First-principles data

formula  space group  theory  result
TaMn2Te6  C2/m, no. 12  r2SCAN+rVV10  average Bader volume of Mn 12.5 Å3; average Bader volume of Ta 15.7 Å3; average Bader volume of Te 34.1 Å3
Cu2BiKS3  P-1, no. 2  DFT (r2SCAN)  average Bader volume of K 21.4 Å3; average Bader volume of Bi 24.2 Å3; average Bader volume of Cu 14.4 Å3; average Bader volume of S 27.4 Å3
AlK6Sb3  P2_1/m, no. 11  r2SCAN+rVV10  average Bader volume of K 24.7 Å3; average Bader volume of Al 16.0 Å3; average Bader volume of Sb 65.3 Å3
Mo2NbB4  Immm, no. 71  DFT (r2SCAN)  average Bader volume of Nb 10.9 Å3; average Bader volume of Mo 12.8 Å3; average Bader volume of B 8.1 Å3
C15H13N3O2  P-1, no. 2  r2SCAN+rVV10  average Bader volume of C 9.5 Å3; average Bader volume of H 6.5 Å3; average Bader volume of O 14.5 Å3; average Bader volume of N 13.6 Å3
AlGa2RuSc3Ge2  Amm2, no. 38  DFT (r2SCAN)  average Bader volume of Sc 11.5 Å3; average Bader volume of Ru 26.0 Å3; average Bader volume of Ga 16.9 Å3; average Bader volume of Al 8.8 Å3; average Bader volume of Ge 26.5 Å3
LiSb4F13  I-4, no. 82  DFT (r2SCAN)  average Bader volume of Li 4.1 Å3; average Bader volume of Sb 17.2 Å3; average Bader volume of F 14.7 Å3
CoCu6F12  P-1, no. 2  r2SCAN+U  average Bader volume of Cu 10.6 Å3; average Bader volume of Co 9.0 Å3; average Bader volume of F 12.4 Å3
InPt3Mg3  R-3m, no. 166  DFT (r2SCAN)  average Bader volume of Mg 6.0 Å3; average Bader volume of Pt 30.0 Å3; average Bader volume of In 18.8 Å3
Al2Sr5As6  Pbam, no. 55  r2SCAN+rVV10  average Bader volume of Sr 19.5 Å3; average Bader volume of Al 9.3 Å3; average Bader volume of As 39.0 Å3
Sr(OH)2·H2O  Pmc2_1, no. 26  r2SCAN+rVV10  average Bader volume of Sr 16.6 Å3; average Bader volume of O 16.2 Å3; average Bader volume of H 2.0 Å3
AlZn3Mg4Ba2  P-4m2, no. 115  DFT (r2SCAN)  average Bader volume of Ba 30.3 Å3; average Bader volume of Mg 11.1 Å3; average Bader volume of Zn 40.6 Å3; average Bader volume of Al 40.0 Å3
La2Ga2Se  R-3m  r2SCAN+rVV10  average Bader volume of La 23.6 Å3; average Bader volume of Ga 23.8 Å3; average Bader volume of Se 33.0 Å3
TlRbSiSe3  C2/m, no. 12  r2SCAN+rVV10  average Bader volume of Rb 28.7 Å3; average Bader volume of Tl 32.5 Å3; average Bader volume of Si 8.5 Å3; average Bader volume of Se 38.2 Å3
BiSmK2Se4  P2/m, no. 10  r2SCAN+rVV10  average Bader volume of K 21.4 Å3; average Bader volume of Sm 18.8 Å3; average Bader volume of Bi 23.8 Å3; average Bader volume of Se 38.3 Å3
AgPt2Sc2  P4/mbm, no. 127  DFT (r2SCAN)  average Bader volume of Sc 10.4 Å3; average Bader volume of Pt 25.0 Å3; average Bader volume of Ag 21.7 Å3